Compound  System  Method  Remark  Result
amorphous InZnO_x (In/Zn = 2/1)  In atom (bonded to 6 O; 3.16 Å from the defect) at interstitial H (charge -1; as H on metal; nearest metals In at 1.8 Å, In at 1.9 Å, Zn at 2.6 Å, In at 3.2 Å and Zn at 3.5 Å)  HSE06 on r²SCAN geometries  such values missed their lab check, which had only other elements; a learned potential made the glass; usually not the lowest form at this charge  ¹¹⁵In quadrupolar coupling constant C_Q 221 MHz
am-In2O3  In atom (bonded to 5 O at 2.03 to 2.20 Å), defect-free, quenched sample 7  r²SCAN with semicore states  such values missed their lab check, which had only other elements; a learned potential made the glass  ¹¹⁵In quadrupolar coupling constant C_Q 291 MHz
amorphous In-Ga-Zn oxide (In:Ga:Zn = 3:1:1)  In atom (with a share of the trapped electrons; neighbours O at 2.13, 2.20 and 2.30 Å; nearest metal In at 2.93 Å; 3.19 Å from the defect) at interstitial H (charge -1; as a hydroxyl; nearest metals Ga at 2.6 Å, Ga at 2.7 Å, In at 2.7 Å, In at 2.8 Å and In at 3.2 Å)  LAK on r²SCAN geometries  such values missed their lab check, which had only other elements; a learned potential made the glass; metals trap two of the electrons, and in HSE06 such forms are almost never as stable as charge +1  ¹¹⁵In quadrupolar coupling constant C_Q -427 MHz; ηQ 0.26
amorphous InZnO_x (In/Zn = 1/2)  In atom (bonded to 5 O; 3.28 Å from the defect) at an O vacancy holding two H (charge 0; as two H on metals; the missing O was bonded to 2 In and 2 Zn; nearest metals In at 2.1 Å, Zn at 2.2 Å, Zn at 2.4 Å, In at 2.8 Å and Zn at 3.0 Å)  r2SCAN  such values missed their lab check, which had only other elements; a learned potential made the glass; includes a lasting rearrangement of the glass  ¹¹⁵In quadrupolar coupling constant C_Q 293 MHz; ηQ 0.54
amorphous InZnO_x (In/Zn = 1/1)  In atom (bonded to 6 O; 3.35 Å from the defect) at an O vacancy with one H 2.2 Å away (charge -1; as H on metal; the missing O was bonded to 2 In and 1 Zn; the metals nearest to the vacant site are In at 1.6 Å, In at 1.8 Å, Zn at 2.3 Å, In at 3.2 Å and In at 3.3 Å)  LAK on r²SCAN geometries  such values missed their lab check, which had only other elements; a learned potential made the glass; the structure isn't a minimum in HSE06; it may ionize in a larger cell; metals trap two of the electrons, and in HSE06 such forms are almost never as stable as charge +1  ¹¹⁵In quadrupolar coupling constant C_Q -163 MHz
a-InGaZnO4 at a low density of 4.75 g/cm³  In atom (bonded to 5 O; 2.79 Å from the defect) at two interstitial H from a split H2 (charge 0; as one H on metal and a hydroxyl; the metals nearest to either H are In at 1.7 Å, Zn at 2.4 Å, Zn at 2.4 Å, In at 2.8 Å and Zn at 3.4 Å)  HSE06 on r²SCAN geometries  such values missed their lab check, which had only other elements; a learned potential made the glass; the structure isn't a minimum in HSE06  ¹¹⁵In quadrupolar coupling constant C_Q -256 MHz
amorphous InGaO_x (In/Ga = 2/1)  In atom (bonded to 6 O; 2.82 Å from the defect) at interstitial H (charge -1; as a hydroxyl; nearest metals In at 2.8 Å, In at 2.8 Å, In at 3.0 Å, In at 3.0 Å and In at 3.2 Å)  LAK on r²SCAN geometries  such values missed their lab check, which had only other elements; a learned potential made the glass; metals trap two of the electrons, and in HSE06 such forms are almost never as stable as charge +1; includes a lasting rearrangement of the glass  ¹¹⁵In quadrupolar coupling constant C_Q 166 MHz
amorphous In-Zn oxide (In:Zn = 5:1)  In atom (bonded to 5 O; 3.03 Å from the defect) at interstitial H (charge -1; as a hydroxyl; nearest metals Zn at 2.3 Å, Zn at 2.6 Å, In at 2.7 Å, In at 2.7 Å and In at 3.0 Å)  r2SCAN  such values missed their lab check, which had only other elements; a learned potential made the glass; it may ionize in a larger cell; metals trap two of the electrons, and in HSE06 such forms are almost never as stable as charge +1; includes a lasting rearrangement of the glass  ¹¹⁵In quadrupolar coupling constant C_Q 310 MHz; ηQ 0.65
amorphous In-Ga-Zn-O (In:Ga:Zn = 2:3:1)  In atom (bonded to 6 O; 2.98 Å from the defect) at interstitial H (charge +1; as a hydroxyl; nearest metals Ga at 2.3 Å, Ga at 2.6 Å, In at 2.6 Å, In at 3.0 Å and Ga at 3.0 Å)  LAK on r²SCAN geometries  such values missed their lab check, which had only other elements; a learned potential made the glass  ¹¹⁵In quadrupolar coupling constant C_Q -307 MHz
amorphous In-Ga-Zn-O (In:Ga:Zn = 3:2:1)  In atom (bonded to 6 O; 3.75 Å from the defect) at an O vacancy (charge 0; the missing O was bonded to 1 In, 1 Ga and 1 Zn; nearest metals Zn at 1.6 Å, Ga at 1.6 Å, In at 2.2 Å, Ga at 3.2 Å and Ga at 3.7 Å)  HSE06 on r²SCAN geometries  such values missed their lab check, which had only other elements; a learned potential made the glass  ¹¹⁵In quadrupolar coupling constant C_Q 254 MHz
amorphous In-Ga-Zn oxide (In:Ga:Zn = 10:1:1)  In atom (bonded to 6 O; 3.81 Å from the defect) at an O vacancy (charge +2; the missing O was bonded to 2 In and 2 Zn; nearest metals Zn at 2.2 Å, In at 2.3 Å, In at 2.5 Å, Zn at 2.5 Å and In at 3.4 Å)  HSE06 on r²SCAN geometries  such values missed their lab check, which had only other elements; a learned potential made the glass; the sign means little, as η is near 1  ¹¹⁵In quadrupolar coupling constant C_Q -211 MHz
amorphous InGaO_x (In/Ga = 1/5)  In atom (bonded to 5 O at 2.08 to 2.34 Å), defect-free, quenched sample 6  LAK on r²SCAN geometries  such values missed their lab check, which had only other elements; a learned potential made the glass  ¹¹⁵In quadrupolar coupling constant C_Q -190 MHz
amorphous In-Ga-Zn-O (In:Ga:Zn = 5:1:6)  In atom (with a share of the trapped electrons; neighbours O at 2.14, 2.20, 2.24 and 2.36 Å; H at 2.03 Å; nearest metal In at 2.89 Å; 1.85 Å from the defect) at an O vacancy with one H 2.6 Å away (charge -1; as H on metal; the missing O was bonded to 2 In and 2 Zn; the metals nearest to the vacant site are In at 1.6 Å, In at 1.9 Å, Zn at 2.6 Å, Zn at 2.7 Å and Zn at 2.9 Å)  LAK on r²SCAN geometries  such values missed their lab check, which had only other elements; a learned potential made the glass; it may ionize in a larger cell; metals trap two of the electrons, and in HSE06 such forms are almost never as stable as charge +1  ¹¹⁵In quadrupolar coupling constant C_Q 168 MHz; ηQ 0.84
amorphous In-Ga oxide (In:Ga = 3:1)  In atom (bonded to 6 O; 2.41 Å from the defect) at interstitial H (charge +1; as a hydroxyl; nearest metals In at 2.4 Å, In at 2.6 Å, In at 2.6 Å, In at 2.8 Å and In at 2.9 Å)  HSE06 on r²SCAN geometries  such values missed their lab check, which had only other elements; a learned potential made the glass  ¹¹⁵In quadrupolar coupling constant C_Q -155 MHz
amorphous In-Ga-Zn oxide (In:Ga:Zn = 2:1:3)  In atom (bonded to 6 O; to 5 O without the defect; 3.48 Å from the defect) at interstitial H (charge -1; as H on metal; nearest metals Zn at 1.7 Å, Zn at 1.7 Å, Zn at 2.6 Å, Zn at 2.7 Å and Zn at 3.0 Å)  HSE06 on r²SCAN geometries  such values missed their lab check, which had only other elements; a learned potential made the glass; usually not the lowest form at this charge; includes a lasting rearrangement of the glass; the sign means little, as η is near 1  ¹¹⁵In quadrupolar coupling constant C_Q 181 MHz